According to optB88-vdW//rev-vdW-DF2, the reaction cyclo[CH(O)CHCHCHCH]* → (Cp)* + O* on Ru(10-15) (remark: not checked against measurements) has a ΔE of reaction with adsorbates at infinite separation of -1.40 eV.
At the rev-vdW-DF2 level, CH2CH(ads) → C2H2(ads) + H(ads) on the Ir(111) surface (remark: not checked against measurements) shows a ΔE of reaction with adsorbates at infinite separation of -0.35 eV.